Computed values

| crystal | system | functional | remark | log10 of the reaction probability per collision from the gas (300 °C, if the layer doesn't block it) |
|---|---|---|---|---|
| reaction Ru(EtCp)2* → Ru(cyclo[C(CHCH3)CHCHCHCH])(EtCp)* + H* on Ru(0001) precovered with 5.0 H per nm² | slab area 1.59 × 10⁻¹⁴ cm² per cell | harmonic transition-state theory on rev-vdW-DF2 | this method missed its lab check on clean surfaces' barriers; the search may have missed a lower arrangement of the layer; any barrier to entering the layer is left out; may be too fast, as any rise to the separated fragments isn't counted | 0.0 |
| the reaction Al(CH3)3* → Al(CH3)2* + CH3* on Mo(110) precovered with 7.1 CH3 per nm² | 1.12 nm² cell | harmonic transition-state theory on RPBE//rev-vdW-DF2 | the layer rearranges into a higher form than its reference, and a lower one may exist; getting through the layer probably has a higher barrier; may be too fast, as any rise to the separated fragments isn't counted | -26.7 |